First-principles data

When the monoclinic C2Nb2V(201) surface [#12] is calculated with r2SCAN, the surface energy per unit area is 2.36 J m⁻².

When the tetragonal AgLi2Sn2(116) surface [#141] is calculated with r2SCAN+rVV10, the surface energy per unit area is 0.85 J m⁻².

When the (132) surface of Y3Au4Al7 [Immm] is calculated with r2SCAN, the surface energy per unit area is 1.20 J m⁻².

We ran r2SCAN on the rhombohedral AlFe5Mn2(10-10) surface [#166] and found that its surface energy per unit area is 2.11 J m⁻².

When the tetragonal CuGe2Zr(101) surface [#129] is calculated with r2SCAN, the surface energy per unit area is 1.66 J m⁻².

We ran r2SCAN on the (0001) surface of Hf6ON [R-3] and found that its surface energy per unit area is 1.99 J m⁻².

We ran r2SCAN on the cubic NNi3Zr3(110) surface [#227] (no spin) and found that its surface energy per unit area is 2.12 J m⁻².

When the orthorhombic Cu4Ge4Tb3(011) surface [#71] is calculated with r2SCAN, the surface energy per unit area is 1.37 J m⁻².

We ran r2SCAN+rVV10 on the orthorhombic Se9Sn2Sr4(101) surface [#55] and found that its surface energy per unit area is 0.63 J m⁻².

When the monoclinic Ag2GaInO4(11-1) surface [#10] is calculated with r2SCAN, the surface energy per unit area is 0.71 J m⁻².

We ran r2SCAN on the orthorhombic Au4Ga4Sr3(112) surface [#71] and found that its surface energy per unit area is 0.79 J m⁻².

We ran r2SCAN on the orthorhombic Sc3Se(010) surface [#63] and found that its surface energy per unit area is 0.92 J m⁻².

We ran r2SCAN on the (110) surface of Zr3Al2N [P4132] and found that its surface energy per unit area is 1.89 J m⁻².

When the triclinic Bi16O40S7Sn(100) surface [#1] is calculated with r2SCAN, the surface energy per unit area is 0.48 J m⁻².

When the monoclinic O3V2(11-1) surface is calculated with r2SCAN+U+rVV10, the surface energy per unit area is 1.66 J m⁻².

When the orthorhombic GeTa2(210) surface [#62] is calculated with r2SCAN, the surface energy per unit area is 2.09 J m⁻².

We ran r2SCAN on the (11-23) surface of NiAs-type TiSb [P63/mmc] and found that its surface energy per unit area is 1.17 J m⁻².

When the orthorhombic Ag5CaIn(101) surface [#62] is calculated with r2SCAN, the surface energy per unit area is 0.90 J m⁻².

When the (110) surface of Pr3GaO6 [Cmc21] is calculated with r2SCAN+rVV10, the surface energy per unit area is 1.21 J m⁻².

We ran r2SCAN on the monoclinic BK3N2(001) surface [#14] and found that its surface energy per unit area is 0.41 J m⁻².

We ran r2SCAN on the monoclinic CuTe2Y(100) surface [#10] and found that its surface energy per unit area is 0.12 J m⁻².

When the orthorhombic Al3Sc2(001) surface [#43] is calculated with r2SCAN+rVV10, the surface energy per unit area is 1.71 J m⁻².

We ran r2SCAN on the tetragonal Ag4In8Sr(110) surface [#139] and found that its surface energy per unit area is 0.61 J m⁻².

We ran r2SCAN on the hexagonal Na6O4Zn(10-10) surface [#186] and found that its surface energy per unit area is 0.54 J m⁻².